Simulation summary

Crystal  Symmetry  Theory  Mass density [g/cm³]  Energy relative to the most stable decomposition products [meV/atom]  Density of states at the Fermi energy [per eV per atom]
tetragonal TmNi₂Si₂  I4/mmm, No. 139  PBE  7.72  -68  0.63